Simulation summary

crystal	space group	system	functional	Na–neighbour distance averaged over the 15 closest atoms [Å]	Ag–neighbour distance averaged over the 15 closest atoms [Å]
NaAgAuAs	C2/m, monoclinic	periodic 2/2 multilayer	DFT (PBE)	3.346	3.248